PET-OMAD-S (machine-learned potential) predicts that cubic K₃SbS₄(001) (I4̄3m) (7.7 Å film) has a surface energy of 0.23 J/m2.
PBEsol gives beta-Sn a density of states within about 0.4 eV of the Fermi level of 0.480 states/eV per atom.
PBEsol gives the (010) surface of CrSb2 (Pnnm) (16.9 Å film) a work function of 4.60 eV.
r²SCAN gives the (110) surface of TiTaSi4 (F222) (4.1 Å film) (remark: doubtful) a density of states within about 0.2 eV of the Fermi level of 0.624 states/eV per atom.